Pb2SnGeCl8 (space group No. 6) was studied in PBE, where its mean distance from Ge to its 7 nearest neighbours equals 3.043 Å. HfZrGe2O8 (space group No. 6) was studied in PBEsol, where its mean distance from Ge to its 7 nearest neighbours equals 2.178 Å.